crystal	space group	functional	result
monoclinic Cs3La2TbS6	C2/m, no. 12	r²SCAN+rVV10	electron effective mass 0.55 m_0
hexagonal Ni3Cu4Ge2	P-62m, no. 189	r2SCAN	ε_1 at 633 nm -6.5; optical dielectric constant (imaginary part, 633 nm) 16
rhombohedral CaRh2IrGa4	R-3m, no. 166	r2SCAN	Rh–Ga nearest-neighbor distance 2.54 angstrom; Ir–Ga nearest-neighbor distance 2.57 angstrom; Ca–Ga nearest-neighbor distance 3.06 angstrom
triclinic NpI2Cl5	P-1, no. 2	r²SCAN+rVV10	cell volume per atom 33.6 Å³/atom